DFT results

[PBEsol on HSE06 geometries] wurtzite gallium(III) nitride (space group P6₃mc, No. 186), Sc_Ga–Fe_Ga complex, charge +1, spin 2, about C1 symmetry, nucleus: Ga with 4 N at 1.92 to 1.97 Å, 3.24 Å from the atom with the most spin (remark: the isotropic part lacks core polarization): ⁶⁹Ga isotropic hyperfine coupling = 16.5 MHz, axial hyperfine coupling constant b of ⁶⁹Ga (with A∥ = a + 2b) = 2.11 MHz